compound & symmetry & theory & mean distance from Mn to its 6 nearest neighbours [Å] \\
\hline
ZrMn2B4 & Imm2 & DFT-r2SCAN & 2.274 \\